tetragonal Pb4ZnS3Se2 [I4mm, No. 107]
functional: PBEsol
ΔHf: -0.5 eV atom⁻¹

MoO3 [R-3c]
functional: PBEsol
ΔHf: -1.9 eV atom⁻¹
experimental value: MoO3 (orthorhombic, Pnma): formation enthalpy -1.93 eV/atom (298 K)

tetragonal intermetallic SrMgZrPt2 [I-4m2, No. 119]
functional: r2SCAN+SOC
ΔHf: -0.9 eV atom⁻¹

K3Ag3As2 [R-3m]
functional: MACE-MPA-0 (machine-learned potential)
ΔHf: -0.4 eV atom⁻¹

SbAs3O2S4 [Cm]
functional: r2SCAN+D3(BJ)
ΔHf: -0.4 eV atom⁻¹

Mg4Au2In [R-3m]
functional: PBEsol
ΔHf: -0.4 eV atom⁻¹

tetragonal ordered La2Si0.5Ge0.5S [I-4m2, No. 119]
functional: r2SCAN+SOC
ΔHf: -1.7 eV atom⁻¹

tetragonal tin silicide SnSi5 [I-4m2, No. 119]
functional: PET-OMAD-S (machine-learned potential)
ΔHf: 0.1 eV atom⁻¹

trigonal niobium tungsten molybdenum carbide NbW3Mo2C3 [P3m1, No. 156]
functional: PBEsol
ΔHf: -0.2 eV atom⁻¹

rhombohedral lanthanum cobalt oxide La6CoO12 [R-3, No. 148]
functional: PBEsol
ΔHf: -2.8 eV atom⁻¹

rhombohedral Mg2Hg5STe6 [R3m, No. 160]
functional: PET-OMat-S (machine-learned potential)
ΔHf: -0.4 eV atom⁻¹

Ta3N [P-6m2]
functional: HSE06
ΔHf: -0.5 eV atom⁻¹

rhombohedral ordered Ge0.75Si0.25 [R3m, No. 160]
functional: SCAN+rVV10
ΔHf: 0.0 eV atom⁻¹

triclinic magnesium zinc indium selenide Mg2ZnIn2Se6 [P1, No. 1]
functional: PBEsol
ΔHf: -0.8 eV atom⁻¹

tetragonal intermetallic AgLa2Y [P4/mmm, No. 123]
functional: PBEsol
ΔHf: 0.0 eV atom⁻¹

cubic Tl4As3Bi [P-43m, No. 215]
functional: r²SCAN
ΔHf: 0.1 eV atom⁻¹

monoclinic intermetallic CaCo3ZnAl [P2/m, No. 10]
functional: PET-OMat-S (machine-learned potential)
ΔHf: -0.2 eV atom⁻¹

hexagonal Ti4PN2S [P-6m2, No. 187]
functional: LDA
ΔHf: -1.9 eV atom⁻¹

InGaAl2N3Sb [Pm]
functional: OFR2
ΔHf: -0.5 eV atom⁻¹

tetradymite (Te2Bi2S)
functional: PET-OMat-S+D3(BJ) (machine-learned potential)
ΔHf: -0.3 eV atom⁻¹

Hf2Ti2CN [Cmmm]
functional: OFR2
ΔHf: -1.1 eV atom⁻¹

orthorhombic copper bismuth zirconium sulfide CuBiZrS4 [Imma, No. 74]
functional: PET-OMat-S (machine-learned potential)
ΔHf: -0.8 eV atom⁻¹

tetragonal ordered BeSn0.5Si0.5P2 [I-4, No. 82]
functional: r²SCAN
ΔHf: -0.4 eV atom⁻¹

SrPtZnAl2 [I4mm]
functional: RPA@r2SCAN
ΔHf: -0.6 eV atom⁻¹

tetragonal intermetallic Hf5Cd [P4/mmm, No. 123]
functional: SevenNet-l3i5 (machine-learned potential)
ΔHf: 0.0 eV atom⁻¹

rhombohedral Ca2AsPS6 [R3, No. 146]
functional: mBEEF
remark: doubtful: it includes the strain energy of another functional's geometry
ΔHf: -1.1 eV atom⁻¹

rhombohedral NaLuAs2O6 [R3, No. 146]
functional: WC
ΔHf: -1.8 eV atom⁻¹

tetragonal intermetallic ZnPdAu6 [I4/mmm, No. 139]
functional: r²SCAN
ΔHf: -0.1 eV atom⁻¹

cubic CaIn2S4
functional: r2SCAN+D3(BJ)-ATM
remark: doubtful: it includes the strain energy of another functional's geometry
ΔHf: -1.3 eV atom⁻¹

tetragonal CuScSiTe4 [I-4, No. 82]
functional: HSE06
ΔHf: -0.5 eV atom⁻¹

tetragonal intermetallic Ag2CuIn [P4/mmm, No. 123]
functional: LDA
ΔHf: 0.0 eV atom⁻¹

rhombohedral yttrium indium selenide YInSe2 [R-3m, No. 166]
functional: PBEsol
ΔHf: -1.3 eV atom⁻¹